Simulation summary

Sn5Ni2La4 [#12]
functional: r²SCAN
mean Bader basin volume (La): 25.0 Å³
mean Bader basin volume (Ni): 16.8 Å³
mean Bader basin volume (Sn): 31.1 Å³

Ag2Pd8Sc [#12]
functional: r²SCAN
unscreened plasma energy of free electrons: 3.80 eV
least unscreened plasma energy over polarisations: 3.32 eV
lowest plasmon: 8.02 eV
plasmonic quality −ε1/ε2 at 633 nm: 0.23
sunlight absorbed by an opaque piece: 37 %
daylight through a 10 nm film: 20 %

Ir2Y2Si [#15]
functional: r²SCAN
mean interband ε2 from 800 to 2500 nm: 34

MoPu2Ba3O9 [#7]
functional: r2SCAN+U
mean Bader basin volume (Ba): 23.4 Å³
mean Bader basin volume (Pu): 15.5 Å³
mean Bader basin volume (Mo): 10.6 Å³
mean Bader basin volume (O): 14.0 Å³

Al4CuZr2 [#63]
functional: r²SCAN
elastic constant (C11): 215 GPa
elastic constant (C12): 60.5 GPa
elastic constant (C13): 92.6 GPa
elastic constant (C22): 219 GPa
elastic constant (C23): 68.6 GPa
elastic constant (C33): 202 GPa

Ni2TaMg [#123]
functional: r²SCAN
reflectance (450 nm): 47 %
reflectance (550 nm): 50 %
reflectance (633 nm): 59 %
reflectance (650 nm): 60 %

TaURbO6 [#74]
functional: r2SCAN shifted to the HSE06 gap
refractive index at 589 nm (along a): 2.05
refractive index at 589 nm (along b): 2.04
refractive index at 589 nm (along c): 2.02

Nb2Te2S [#11]
functional: r²SCAN
interband ε2 (3 eV): 14
interband ε2 (5 eV): 11

Cu4PdLa [#187]
functional: r²SCAN
nearest neighbours (Cu–Cu): 2.53 Å
nearest neighbours (Pd–Cu): 2.59 Å
nearest neighbours (La–Pd): 2.99 Å

RhSrKO3 [#12]
functional: r²SCAN
field gradient Vzz (K): -1.24 ×10²¹ V/m²
field gradient's asymmetry (K): 0.45
quadrupole coupling size (K): 1.81 MHz
highest NQR line (K): 0.937 MHz
field gradient Vzz (Sr): 2.04 ×10²¹ V/m²
field gradient's asymmetry (Sr): 0.30

CdAg2GeTe2Se2 [#5]
functional: r2SCAN+rVV10 shifted to the HSE06 gap
refractive index at long wavelengths: 3.06
electronic permittivity: 9.38
refractive index at 589 nm: 3.21
birefringence at long wavelengths: 0.178
birefringence at 589 nm: 0.825
onset of direct absorption at 1 per μm: 0.85 eV

Ni2Hf3Sc [#26]
functional: r²SCAN
nearest neighbours (Hf–Ni): 2.51 Å
nearest neighbours (Sc–Ni): 2.58 Å

GaAuAgMg [#216]
functional: r²SCAN
shear modulus: 21.5 GPa
Young's modulus: 60.1 GPa
Poisson ratio: 0.39
density: 9.80 g/cm³
hydrostatic bulk modulus: 95.1 GPa
universal anisotropy index: 7.6

BaCdPH [R-3m]
functional: r2SCAN shifted to the HSE06 gap
calculated onset above band gap: 0.57 eV
onset of direct absorption at 10 per μm: 2.39 eV
direct absorption at 589 nm: 2.1 per μm
efficiency of an ideal solar cell 0.5 μm thick by direct absorption: 14.9 %

Co2FeV2 [#36]
functional: r²SCAN
states at the Fermi level per eV per atom of its element (V 3d): 0.64
states at the Fermi level per eV per atom of its element (Fe 3d): 0.48
states at the Fermi level per eV per atom of its element (Co 3d): 0.45

Ca5N2S2 [#12]
functional: r2SCAN shifted to the HSE06 gap
calculated onset above band gap: 0.28 eV
onset of direct absorption at 10 per μm: 3.26 eV
direct absorption at 589 nm: 0.00 per μm
efficiency of an ideal solar cell 0.5 μm thick by direct absorption: 10.1 %